amorphous oxide with a metal composition of In:Ga:Zn = 5:1:6, Ga atom (bonded to 4 O; 2.74 Å from the defect) at interstitial H (charge -1; as a hydroxyl; nearest metals Zn at 2.3 Å, Zn at 2.3 Å, Zn at 2.5 Å, In at 2.6 Å and Ga at 2.7 Å)
functional: DFT (r2SCAN)
remark: not checked against measurements; a learned potential made the glass; it may ionize in a larger cell; metals trap two of the electrons, and in HSE06 such forms are almost never as stable as charge +1; includes a lasting rearrangement of the glass; without the cell's charged background, about 0.2 eV higher per unit of positive charge; with the core hole its sign may differ
Ga 1s binding energy shift without final-state effects, relative to the Ga average in the defect-free film: -0.28 eV
Ga 1s binding energy shift without final-state effects, relative to the same atom in the absence of the defect: -0.12 eV

interstitial O atom in the vicinity of the a-Al2O3/a-InGa3Zn2O8 interface, 0.9 Å into the amorphous InGa3Zn2O8 from interface 2, bonded to 1 Al + 1 Ga + 1 O at charge +2, bonded to 1 Ga + 1 In + 1 Zn at charge -2
functional: hybrid DFT (HSE06)
remark: one site in one model; a metastable level; includes a wider rearrangement of the stack; the defect moves or rebonds away from this site; not converged with the cell's size; its depth differs with its charge; this method missed its lab check; includes rebonding
vertical charge transition level above the VBM of amorphous InGa3Zn2O8 (charge -1 → -2): 3.09 eV
structural relaxation energy after vertical charging, q = -1 to q = -2: 1.97 eV
configuration coordinate displacement ΔQ for the -1/-2 transition: 6.6 amu^½ Å

InGaZnO4 (indium gallium zinc oxide) [P2/m, #10], pair made of a substitutional lithium impurity at the zinc site and a substitutional tin impurity at the gallium site, with its cations ordered, in its lowest form at each charge
functional: DD-r2SCAN
remark: not checked against measurements
V_rel (q = +1, EF = VBM): 8.5 Å^3
Ω_rel for q = +1 with EF at the conduction-band minimum: 12.2 Å^3

CH3NH* → CH2NH* + H* on the Ni/Si-terminated NiSi(010) surface (lattice parameters b < a < c)
functional: optB88-vdW//rev-vdW-DF2
remark: not checked against measurements
energy change of the surface reaction, each species adsorbed on its own: -0.29 eV

ferroelectric orthorhombic hafnium(IV) oxide, substitutional tantalum impurity at the hafnium site, with the pure elements as reservoirs
functional: hybrid DFT (HSE06)
remark: a hybrid suits this metal reservoir poorly; not checked against measurements
defect formation energy at mid-gap: 1.82 eV
thermodynamically stable charge state at EF = E_VBM + Eg/2: 1 e
E_form at the VBM (q = +1): -1.22 eV
E_form at the VBM (q = 0): 3.46 eV
E_form at the VBM (q = -1): 8.63 eV
E_form at the VBM (q = -3): 19.26 eV

gas-phase EI fragmentation ClO2F + e⁻ → [ClOF]⁺ + O + 2e⁻
functional: PBE0-D3(BJ)//ωB97X-D3(BJ)
remark: not checked against measurements
thermodynamic threshold (T = 0 K): 13.70 eV

amorphous SiO2 after drying, with 1.4 free OH/nm² and exposed, strained Si centers, Cl atom (bonded to Si of the surface) of reacted Si2Cl6 (split into Cl5Si2 (on O) and Cl (on Si)), coverage 0.69 per nm²
functional: HSE06 ΔSCF on r2SCAN+rVV10 geometries
remark: not checked against measurements; one small patch, and a learned potential made the glass; the surface is metastable, as it has a lower form; other products may be lower
Cl 2p3/2 binding energy shift relative to Cl bonded to Si in gas-phase Si2Cl6: -0.54 eV

amorphous Si3N4 with 4.3 NH2 and 4.3 NH per nm², reaction C4H7O2* + H2 → nPrCOOH + H* at a full inhibitor layer of butanoic acid (bound by nPrCOOH + NH2* → C4H7O2* + NH3; 4.3 per nm²), 1.16 nm² cell
functional: HSE06-D3(BJ)//r2SCAN+rVV10
remark: r2SCAN+rVV10 missed its lab check on layers' densities and losses; its edge-sharing tetrahedra may be unusually reactive; one patch of a glass that a learned potential made; the slab has a lower form
ETS − EIS, with the adsorbed state as initial state (IS): 1.85 eV
transition-state level, with the zero of energy at the separated reactants: 1.74 eV
ΔE_rxn (separated reactants → adsorbed products): 0.22 eV
overall energy change of reaction from isolated reactants to isolated products: 1.02 eV
product desorption energy: 0.80 eV

Si0.5Ge0.5(100)(2×1) with two H per dimer (one on each atom), etch step (*Ge)(*GeH)(*Si)SiH + H(g) → (*Ge)(*GeH)SiH2 + *Si• (H• breaking the Si-Si back bond), at a site with one Si that starts bonded to H at 1.49, Si at 2.36, Ge at 2.40 and Ge at 2.45 Å, whose 2.36 Å bond breaks, 1.22 nm² cell
functional: r2SCAN+rVV10
remark: its k-points omit Γ, so the gap may be too wide; one random arrangement of the alloy
vacuum-aligned HOMO level of the starting slab: -5.06 eV
vacuum-aligned LUMO level of the starting slab: -3.38 eV

gaseous Ga(O)H, name: hydridooxogallium
functional: ωB97M-V without VV10//ωB97X-D3(BJ)
magnitude of the dipole moment: 4.84 D

a 3-atom Mo cluster on Si(111), with one CH3 on each top Si atom, lowest form found, unreacted with the surface
functional: rev-vdW-DF2
remark: the same calculation in r2SCAN+rVV10 missed its lab check; rests on an intact structure that is metastable against reacting with the surface
E_f/atom, referenced to the bulk metal: 4.21 eV
E_bind per atom, free-atom reference (positive = stable): 2.55 eV

atomic S on the Ru(0001) surface, 1.7 S atoms/nm², most stable site
functional: r2SCAN+rVV10 on rescaled rev-vdW-DF2 geometries
remark: the same calculation in rev-vdW-DF2 missed its lab check on pure metals
energy of adsorption per S atom from H2S gas with release of H2 gas (negative for an exothermic process): -2.73 eV